DFT results

## second transition state in In-Sb bond breaking of In(OH)2(H2O)-SbH2 (an InSb cluster) by H3O⁺-driven acid hydrolysis in water, 3 further explicit waters, etchant at 1 mol/L, hydrolysis; at this point: In-Sb breaks
B3LYP-D4/C-PCM results
magnitude of the unstable-mode frequency: 46 1/cm

## the transition state of the gas-phase ligand exchange SiF3CH3 + Al(CH3)3 → SiF2(CH3)2 + Al(CH3)2F, singlet path
ωB97X-D3(BJ) results
abs(ν_imag): 102 1/cm
silicon–aluminum interatomic distance for the additional bond joining the reactants: 2.78 Å
Si–Al Mayer BO (additional inter-reactant bond): 0.12
sum of Hirshfeld charges on the atoms of the first reactant: -0.15 e

## gas-phase TS for protolytic formation of GeCl3SCH3 from GeCl4 and CH3SH with release of HCl, singlet-state reaction
ωB97X-D3(BJ) results
abs(ν_imag): 593 1/cm
sum of Hirshfeld charges on the atoms of the first reactant: -0.31 e

## transition state of the gas-phase protolysis Hf(N(CH3)2)3Cp + HI → Hf(N(CH3)2)3I + CpH, singlet-state reaction
ωB97X-D3(BJ) results
abs(ν_imag): 44 1/cm
sum of Hirshfeld charges on the atoms of the first reactant: 0.62 e

## transition state of the gas-phase ligand exchange Sc(Me-amd)Cp2 + SiH2Cl2 → ScCp2Cl + SiH2ClN(C(CH3)(NCH3))(CH3), singlet path, step 2 of 2; Me-amd: N,N'-dimethylacetamidinate
ωB97X-D3(BJ) results
abs(ν_imag): 114 1/cm
sum of Hirshfeld charges on the atoms of the first reactant: 0.20 e

## first-order saddle point along the gas-phase oxidative-addition pathway from RhH(PF3)3 + H2 to RhH3(PF3)3, S = 0 pathway, step 2 of 2
ωB97X-D3(BJ) results
abs(ν_imag): 837 1/cm
sum of Hirshfeld charges on the atoms of the first reactant: 0.05 e

## gas-phase TS for protolytic formation of NbBrF4 from NbF5 and HBr with release of HF, singlet-state reaction
ωB97X-D3(BJ) results
abs(ν_imag): 701 1/cm
sum of Hirshfeld charges on the atoms of the first reactant: -0.03 e

## transition state of the gas-phase abstraction Cu(Me-amd) + Cl → Cu(CH3NC(CH3)NCH2) + HCl, doublet path; Me-amd: N,N'-dimethylacetamidinate
ωB97X-D3(BJ) results
abs(ν_imag): 199 1/cm
copper–chlorine interatomic distance for the additional bond joining the reactants: 2.32 Å
Cu–Cl Mayer BO (additional inter-reactant bond): 0.43
sum of Hirshfeld charges on the atoms of the first reactant: 0.03 e
summed atomic spin populations Σρ_spin of the reactant 1 fragment: 0.95

## gas-phase TS for protolytic formation of SiHCl2OCH2CH3 from SiHCl3 and CH3CH2OH with release of HCl, singlet-state reaction
ωB97X-D3(BJ) results
abs(ν_imag): 246 1/cm
sum of Hirshfeld charges on the atoms of the first reactant: -0.25 e

## gas-phase TS for protolytic formation of MoO(NH2)3Cl from MoO(NH2)2Cl2 and NH3 with release of HCl, S = 0 pathway, step 1 of 2
ωB97X-D3(BJ) results
abs(ν_imag): 133 1/cm
sum of Hirshfeld charges on the atoms of the first reactant: -0.20 e

## transition state of the gas-phase reaction CoCp(CO)2 + Si(OH)(OSiH3)3 → Co(OH)(CO)2 + Si(OSiH3)3(cyclo[CHCHCHCHCH]), triplet path; second reactant: a molecular model of a lone silanol; surface modeled: silica
ωB97X-D3(BJ) results
remark: another of the model's groups binds in the highest saddle, which may lie too low
abs(ν_imag): 148 1/cm
cobalt–oxygen interatomic distance for the additional bond joining the reactants: 2.25 Å
Co–O Mayer BO (additional inter-reactant bond): 0.19
carbon–silicon interatomic distance for the additional bond joining the reactants: 2.70 Å
C–Si Mayer BO (additional inter-reactant bond): 0.19
sum of Hirshfeld charges on the atoms of the first reactant: 0.12 e

## transition state in the aqueous cleavage of the Ga-O bond of Ga(OH)2(H2O)-OZn(OH)(H2O)2 (a cluster model of an oxide of In, Ga, Zn or Sn, such as IGZO or ITO) by water, 3 further explicit waters, in pure water, hydrolysis; at this point: Ga-O breaks
B3LYP-D4/C-PCM results
magnitude of the unstable-mode frequency: 69 1/cm

## saddle point for gas-phase formation of CH3SiH(CH3)SiCl2CH3 from SiH(CH3)3 and SiCl2 by insertion, singlet-state reaction
ωB97X-D3(BJ) results
abs(ν_imag): 380 1/cm
sum of Hirshfeld charges on the atoms of the first reactant: 0.12 e

## transition state of the gas-phase oxygen transfer Rh(MeCp) + N2O → RhO(MeCp) + N2, via the spin-triplet route
ωB97X-D3(BJ) results
abs(ν_imag): 613 1/cm
rhodium–nitrogen interatomic distance for the additional bond joining the reactants: 2.26 Å
Rh–N Mayer BO (additional inter-reactant bond): 0.34
sum of Hirshfeld charges on the atoms of the first reactant: 0.35 e
summed atomic spin populations Σρ_spin of the reactant 1 fragment: 1.02

## gas-phase B(CH3)3 + CH3 → B(CH2)(CH3)2 + CH4 abstraction transition state, doublet pathway
ωB97X-D3(BJ) results
abs(ν_imag): 1512 1/cm
sum of Hirshfeld charges on the atoms of the first reactant: -0.02 e
summed atomic spin populations Σρ_spin of the reactant 1 fragment: 0.43

## transition state of the gas-phase reaction Ru(C2H5)Cp(CO)2 + Si(OH)(OSiH3)3 → Ru(OSi(OSiH3)3)Cp(CO)2 + C2H6, singlet path, step 2 of 2; second reactant: a molecular model of a lone silanol; surface modeled: silica
ωB97X-D3(BJ) results
abs(ν_imag): 126 1/cm
ruthenium–hydrogen interatomic distance for the additional bond joining the reactants: 2.01 Å
Ru–H Mayer BO (additional inter-reactant bond): 0.14
sum of Hirshfeld charges on the atoms of the first reactant: 0.63 e